First-principles data

Within scalar-relativistic CCSD(T), an isolated neutral Co–Cd atom pair (lowest-lying state found, central collision (b = 0), energy in the centre-of-mass frame) (remark: not checked against measurements; less sure, as one determinant describes the pair poorly) is found to have a distance of closest approach (at 30 eV) of 1.378 Å. The reaction Si-N + H2O → Si-OH + H-N of one molecule with one Si-N bond in a-SiN:H ([H] = 20 at.%, cell composition Si$_{44}$N$_{62}$H$_{26}$) (in the product state for one representative 1.71 Å Si–N bond, attacked Si initially coordinated by 4 N, leaving N by 3 Si at 111° and 131° to that bond) was studied in r²SCAN+rVV10 (remark: the glass is a bond-switching model; other bonds change too; the attacked bond doesn't fully break), where its distance from the attacked Si to the leaving N equals 1.86 Å, its distance from the attacked Si to the molecule's O equals 1.88 Å, its distance from the molecule's O to the transferred H equals 2.12 Å and its distance from the leaving N to the transferred H equals 1.05 Å. scandium-doped TiO$_{2}$ in the rutile phase (3 Sc replacing Ti, 1 Sc interstitial, 16-f.u. cell) (most stable configuration found, fully relaxed cell, P1 symmetry, parent rutile axes a ≤ b, monodomain response at 0 K and fixed strain) was studied in LDA (remark: the same calculation in r2SCAN+rVV10 missed its lab check; the rutile cell can't hold a distortion that may lower it; undoped rutile TiO2 comes out much too soft), where its mean static permittivity equals 50.8, its static permittivity along a equals 46.8, its static permittivity along b equals 46.8 and its static permittivity along c equals 58.8. a free-standing (001) slab of polar orthorhombic (Pca21) Hf$_{0.5}$Zr$_{0.5}$O$_{2}$ with 6 cation layers (polar axis c, Hf and Zr in alternate planes, with 1 × (O replaced by NH) on each face per 26 Å² cell, faces named by its polarization as cut) was studied in r²SCAN+rVV10 (remark: not checked against measurements; the film left that phase as it relaxed, and what it became depends on the search), where its mean bond length of NH bound to 2 cations (at the polarization's negative face) equals 2.12 Å, its mean Bader charge of NH bound to 2 cations (at the polarization's negative face) equals -1.17 e, its mean bond length of O bound to 2 cations (at the polarization's negative face) equals 2.03 Å, its mean Bader charge of O bound to 2 cations (at the polarization's negative face) equals -1.29 e, its mean bond length of O bound to 3 cations (at the polarization's negative face) equals 2.05 Å and its mean Bader charge of O bound to 3 cations (at the polarization's negative face) equals -1.28 e. Within rev-vdW-DF2, CH$_{3}$ adsorbed on the Rh(111) surface precovered with 4.0 × 10^14 CH/cm² (1.01 nm² of surface per periodic cell) is found to have a shortest bond from adsorbate C to surface Rh of 2.09 Å and a C-H bond length within the adsorbate of 1.10 Å. gaseous HfH(NMe2)3 (name: tris(dimethylamido)hydridohafnium) was studied in binary-encounter-Bethe (BEB) theory on Hartree-Fock orbitals with an ωB97M-V threshold (remark: not checked against measurements; Hartree-Fock's electronic state may differ from DFT's), where its electron-impact ionization rate coefficient (Maxwellian electrons, kT = 2 eV) equals 8.9e-16 m³/s, its electron-impact ionization rate coefficient (Maxwellian electrons, kT = 3 eV) equals 6.2e-15 m³/s, its electron-impact ionization rate coefficient (Maxwellian electrons, kT = 5 eV) equals 3.7e-14 m³/s and its electron-impact ionization rate coefficient (Maxwellian electrons, kT = 10 eV) equals 1.9e-13 m³/s. An O atom (bonded to 4 In; 3.04 Å from the defect) at an O vacancy holding one H (charge +1; as H on metal; the missing O was bonded to 3 In; nearest metals In at 2.1 Å, In at 2.3 Å, In at 2.5 Å, In at 3.1 Å and In at 3.2 Å) in amorphous In-Zn oxide (In:Zn = 5:1) was studied in r2SCAN (remark: such values missed their lab check; a learned potential made the glass), where its quadrupole coupling C_Q of ¹⁷O equals -2.05 MHz and its field-gradient asymmetry η equals 0.45. the gas-phase dissociation AsCl2(SMe)⁺ → AsCl2⁺ + SMe was studied in ωB97M-V//ωB97X-D3(BJ) (remark: not checked against measurements), where its dissociation energy at 0 K equals 1.92 eV.